* bare W(110), surface W atom (bonded to 10 W, and to N of the adsorbate; 0.1 Å above the adsorbate-free surface's top heavy atom; one of 2 alike) beside intact adsorbed NO, coverage 0.88 per nm²: RPBE ΔSCF on r2SCAN+rVV10 geometries (remark: its lab check passed, but had no case like this; at best metastable, as a reacted form is lower) W 4f7/2 core-electron binding energy (CEBE) from EF on a scale anchored to one measured line 31.24 eV, W 4f7/2 relative binding energy (substrate line set to zero) -0.15 eV